When the reaction HfCl4 → HfCl3* + Cl* at a full inhibitor layer of benzoic acid (bound by PhCOOH + OH* → C7H5O2* + H2O; 5.0 per nm²) on amorphous HfO2 with 6.7 OH per nm² (1.19 nm² cell) is calculated with r2SCAN+rVV10 (remark: not checked against measurements; a higher saddle may lie on the way; one patch of a glass that a learned potential made), the ΔE<sub>TS</sub> (vs. separated reactants) is 2.01 eV, the ΔE‡ (from the adsorbed state) is 2.45 eV and the increase in TS energy caused by the inhibitor, relative to the uninhibited surface, each at its best site is 4.29 eV.
When Si2Cl6 adsorbed on a full inhibitor layer of aniline (bound by aniline → C6H6N* + ½ H2; 4.5 per nm²), less one molecule per cell, on clean (100) surface of TiN (1.78 nm² surface unit cell) is calculated with r2SCAN+rVV10 (remark: it binds more strongly between the inhibitors), the closest approach of the molecule's Cl to any inhibitor H atom is 3.00 Å, the vertical distance of the precursor's Si above the undisturbed layer's highest heavy atom is 2.8 Å and the net Bader charge of the adsorbed molecule is -0.01 e.